TiN(100) (clean surface), reaction [C4H7O]* + Mo(PhEt)2 → [C4H7O]Mo(PhEt)* + PhEt (Mo(PhEt)2 = bis(ethylbenzene)molybdenum) at a full inhibitor layer of butanal (bound by butanal → C4H7O* + ½ H2; 5.6 per nm²), simulation cell cross-section 1.78 nm² | optB88-vdW//r2SCAN+rVV10 (remark: not checked against measurements; a higher saddle may lie on the way; from a constrained structure, not a true saddle; its electronic state is in doubt) | surface reaction barrier starting from the adsorbed state: 4.77 eV
silicon (100) surface in the 2×1 reconstruction with one chlorine atom at each end of every dimer, etch step (*Si)2(*SiCl)SiCl + HCl(g) → (*Si)(*SiCl)SiCl2 + *SiH (HCl breaking the Si-Si back bond; biaxially strained by +2%), supercell cross-section 1.23 nm² | HSE06-D3(BJ)//r2SCAN+rVV10 with a ωB97M-V cluster correction (remark: r2SCAN+rVV10 missed its lab check on barriers) | E$_{act}$ (adsorbed reactants → TS): 1.67 eV | E$_{TS}$ (relative to separated reactants): 1.52 eV | backward activation energy E$_{a}$,b: 1.57 eV | overall energy barrier (largest rise from any state to a later one): 1.67 eV
H-terminated InP(001)-(2×2), reaction SiH4(g) + H* → SiH3* + H2(g) (exchange with a surface group; the molecule's H atom bonds to the surface group's H atom, and the rest of the molecule stays on the surface) at a surface P atom, dimers with one H each, 1.39 nm² simulation cell | rev-vdW-DF2//r2SCAN+rVV10 (remark: not checked against measurements) | barrier height referenced to the adsorbed state: 1.46 eV | TS energy vs. separated reactants: 1.20 eV | reverse reaction barrier relative to the adsorbed product state: 1.02 eV | E$_{a}$,overall incl. desorption (largest energy increase from any state to a later one): 1.46 eV
a-Al$_{2}$O$_{3}$ with a surface OH coverage of 7.2 per nm², reaction OH* + FC6H4NH2 → C6H5FN* + H2O, simulation cell cross-section 1.11 nm² | r2SCAN+rVV10 (remark: this method missed its lab check on barriers; one patch of a glass that a learned potential made; the slab has a lower form) | surface reaction barrier starting from the adsorbed state: 1.56 eV | apparent activation energy relative to the separated reactants: 0.12 eV